* F4La3LiO8Ta2 (No. 15): r2SCAN bulk modulus B 109 GPa